Computed values

HSE run on B8N3P4As (Pmm2), Al substituting for B (site 1 of 6), 1 in 32 finished: a-axis length = 3.021 Å, b lattice parameter = 6.066 Å, c = 8.422 Å, average distance from the impurity site to the 2 nearest atoms = 1.901 Å, change in cell volume per atom = 1.545 %
HSEsol run on S5Sb2Si2Te (P1) finished: optical transition energy (median) = 3.848 eV
r²SCAN run on Nb2Sb2Ti3Zr (I4mm) finished: density of states within about 0.4 eV of the Fermi energy = 0.732 states/eV per atom, G_VRH = 66.67 GPa, Hill Young's modulus EH = 171.2 GPa, mixing energy relative to Ti2NbSb and Zr2NbSb in the P4/mmm structure = 26.43 meV atom⁻¹, Voigt-Reuss-Hill Poisson ratio ν_VRH = 0.284, vL (polycrystal) = 5.503 km s⁻¹
SevenNet-0+D3(BJ) (machine-learned potential) run on copper(I) tetracyanoborate (CuBC4N4) (P-43m), substitutional chlorine on the nitrogen site (Cl_N), substitution level 1/16 finished: substitution energy E_sub = 1.85 eV
rMS-RPBEl run on YCu3Al2 (P6/mmm), neutral Al-on-Cu antisite, 54-atom cell finished: density of states within about 0.4 eV of the Fermi energy = 0.415 states/eV per atom
r²SCAN run on GaNi9Sr2 (Cmmm), substitutional tin on the gallium site (Sn_Ga), substitution level 1/4 finished: density of states within about 0.4 eV of the Fermi energy = 0.970 states/eV per atom, spin polarization near the Fermi level = -50.84 %, total magnetization of the cell = 11.83 Bohr magnetons, maximum site-projected spin moment = 0.619 Bohr magnetons
rev-vdW-DF2 run on hexagonal titanium diboride, substitutional sulfur on the boron site (S_B), substitution level 1/16 finished: density of states within about 0.4 eV of the Fermi energy = 0.281 states/eV per atom
r²SCAN run on Ir2LaScTi (I-4m2) finished: heat of formation = -0.86 eV/atom
GGA-PBEsol run on SrSn2Se3 (Pmc21) (remark: doubtful: the gap is so narrow that the bands may be inverted) finished: harmonic mean of the directional hole effective masses = 0.259 m_e
PET-OMat-S (machine-learned potential) run on Al3Pt12Ta (P4/mmm), neutral antisite platinum on the aluminum sublattice (Pt_Al) (site 2 of 2), 32-atom supercell, elemental reference states finished: energy of formation = 2.81 eV
vdW-DF-cx run on TiTaNbRh (P4mm), Au substituting for Rh, 25% Au finished: density of states within about 0.4 eV of the Fermi energy = 0.857 states/eV per atom
r²SCAN run on GeN2Sr (I-42d) finished: a-axis length = 5.657 Å, c = 7.192 Å
HSE run on Fe2CoPdNi2, (100) film, about 11 Å thick (on the ordered crystal's own axes) finished: computed bandgap = 0.00 eV
GGA-PBEsol run on HfN3NbTi (P3m1), (11-20)-oriented surface, 7.7 Å thick film finished: density of states within about 0.2 eV of the Fermi energy = 0.501 states/eV per atom
r²SCAN run on pyrite-type N2Si, substitutional zinc on the silicon site (Zn_Si), substitution level 1/16 finished: total magnetization of the cell = 2 Bohr magnetons, maximum site-projected spin moment = 0.212 Bohr magnetons
r2SCAN+SOC run on Ba6PtSb2 (P31m), substitutional arsenic on the antimony site (As_Sb), substitution level 1/6 (remark: doubtful: it includes the strain energy of another functional's geometry) finished: substitution energy E_sub = 0.04 eV